Simulation summary

Calculations on trigonal B3 Ga1 In2 N3 P3 in P31m, No. 157 with PBE+D3(BJ) (remark: doubtful: it includes the strain energy of another functional's geometry) yield a formation energy of -0.27 eV atom⁻¹.

Calculations on Au substituting for Li (site 1 of 2) in 9R Li in R-3m (1 in 48) with GGA-PBE (remark: doubtful: it includes the strain energy of another functional's geometry) yield a substitutional energy of -1.54 eV.

In the lab, TiO2 (rutile, P42/mnm) shows a mean surface energy of 2.2 J/m² (calorimetry). Calculations on the (001) surface of TiO2 in Pnma (4.5 Å film) with GGA-PBEsol yield a surface energy γ of 0.80 J/m^2.

Calculations on orthorhombic C1 Ge3 Si4 in Amm2, No. 38 with GGA-PBE yield a cell parameter a of 3.755 angstrom, a b-axis length of 7.532 angstrom and a c-axis lattice parameter of 10.65 angstrom.

With PET-OMAD-S (machine-learned potential), we obtain for cubic Ag1 Bi1 Cs1 I6 K1 in F4̄3m, No. 216 a max. Γ phonon freq. (computed cell) of 129.8 cm^-1.

With GGA-PBEsol, we obtain for substitutional Pb on the Ga site in rhombohedral Al1 Ga1 O3 in R3̄, No. 148 (1 in 8) a substitutional energy of 4.61 eV.

Calculations on CaMgNi4O8 in I-4 with r2SCAN0 yield a highest spin moment of any atom of 1.029 μB.

Calculations on orthorhombic Mo1 O8 Si2 W1 in Immm, No. 71 with PET-OMat-S (machine-learned potential) yield a bulk modulus B_0 of 219 GPa.

Calculations on the trigonal Au1 Cu1 Sn2(101̄0) surface in P3̄m1, No. 164 (7.3 Å film) with GGA-PBEsol yield a N(E) within ~0.2 eV of E_F of 0.580 states/eV per atom.

Calculations on MgZn3O4 in P3m1 with GGA-PBEsol yield a formation energy of -1.80 eV atom⁻¹.

Calculations on Co2ZrSi2 in I4/mmm with optB86b-vdW yield a N(E) within ~0.2 eV of E_F of 0.507 states/eV per atom.

Calculations on the (11-20) surface of ZnPbNP in P3m1 (3.8 Å film) with GGA-PBEsol yield an electron affinity χ of 4.92 eV.

Calculations on orthorhombic C1 Se1 Te1 Ti2 in Cmcm, No. 63 with optB88-vdW yield a mixing energy relative to Ti₂CTe₂ and Ti₂CSe₂ in the I4/mmm structure of 1.344 meV/atom.

With GGA-PBEsol, we obtain for the trigonal Au3 Ga4 In2(101̄0) surface in P3̄m1, No. 164 (7.7 Å film) a work function φ of 4.25 eV.

With PBE+D3(BJ), we obtain for a two-dimensional (2D) nanosheet of trigonal Se1 Te1 Zr1 in P3m1, No. 156 (1 layer) (remark: doubtful) a work function φ of 4.92 eV.

Calculations on a two-dimensional (2D) nanosheet of 1T-chromium ditelluride (1 layer) with r2SCAN+rVV10 yield a magnetization M of 0.85 μB per atom.

Experimentally, BN (cubic, F-43m) has an electron affinity of -0.3 eV. With GGA-PBE, we obtain for the w-boron nitride(101̄0) surface (8.8 Å film) an electron affinity χ of 2.68 eV.

Calculations on monoclinic Ge1 O16 Si6 Sn1 in C2/m, No. 12 with SevenNet-0+D3(BJ) (machine-learned potential) yield a V/N of 8.6 Å³/atom.

With r²SCAN, we obtain for monoclinic C1 Nb6 O3 Si2 in C2, No. 5 (remark: doubtful: the cell and its end members may not have kept one structure) a mixing energy relative to Nb₂OC and Nb₂OSi in the Imm2 structure of 109.5 meV/atom.

Calculations on substitutional Lu on the Y site in tetragonal Bi1 O4 Y1 in I4₁/amd, No. 141 (1 in 4) with HSE06@PBE yield a theoretical energy gap between occupied and unoccupied states of 2.499 eV.

Calculations on a two-dimensional (2D) nanosheet of 6R-tantalum disulfide (3 layers) with PBE+D3(BJ) yield a cleavage energy E_cl of 0.71 J/m^2.

With GGA-PBE, we obtain for cubic K1 Na1 Nb1 O6 Sb1 in F4̄3m, No. 216 a static dielectric constant ε_0 of 37.1.

Calculations on Nb2CP in P63/mmc with r²SCAN yield a V/N of 13.6 Å³/atom.

Calculations on trigonal Ga1 In2 Sb3 in P3m1, No. 156 with PET-OMat-S (machine-learned potential) yield a minimum optical phonon frequency ω_min at the Γ point (imaginary modes negative) of 24.95 cm^-1.